First-principles data

At the PET-OMAD-S (machine-learned potential) level, GeInTi3 (Pm-3m, no. 221) shows a bulk modulus K of 96 GPa.

At the PBEsol level, potassium hexachlorotungstate(IV) (Fm-3m, no. 225) shows a bulk modulus K of 17 GPa.

In the lab, MgB2 (P6/mmm) shows a bulk modulus of 147.2 GPa. At the PBEsol level, hexagonal magnesium diboride shows a bulk modulus K of 152 GPa.

According to PBEsol, MgZnSSe (Pmm2) (+1.6% biaxial strain in the (010) plane) has a bulk modulus K of 57 GPa.

At the PBEsol level, L12 AuPd3 shows a bulk modulus K of 198 GPa.

When TaC (Fm-3m) is measured, the bulk modulus is 330 GPa (298 K, isothermal). At the PBEsol level, rock-salt TaC (Fm-3m) shows a bulk modulus K of 347 GPa.

At the MACE-MPA-0 (machine-learned potential) level, NaNGeO (R3m) (remark: doubtful: the cell is unstable against strain in DFT) shows a bulk modulus K of 20 GPa.

According to rigid-ion Morse (force field), MgO4Sr3 (Pm-3m, no. 221) has a bulk modulus K of 84 GPa.

At the PBEsol level, NiAs-type nickel(II) selenide shows a bulk modulus K of 138 GPa.

According to PBEsol, Mo3Ni (Pm-3m, no. 221) has a bulk modulus K of 263 GPa.

According to PBEsol, lithium antimonide (Fm-3m, no. 225) (uniaxial strain ∥ [110]: -0.8%) has a bulk modulus K of 34 GPa.

In experiments on InSb (F-43m), the bulk modulus is 47 GPa (zincblende). According to PBEsol, indium(III) antimonide-I has a bulk modulus K of 43 GPa.

According to PBE, GaN3ScY (P3m1, no. 156) has a bulk modulus K of 185 GPa.

According to PBEsol, B20 AlPt has a bulk modulus K of 204 GPa.

According to PET-OMAD-S (machine-learned potential), Al3N2P (P3m1, no. 156) has a bulk modulus K of 135 GPa.

According to PBEsol, ordered Zr0.75Hf0.25 (Pm-3m, no. 221) has a bulk modulus K of 100 GPa.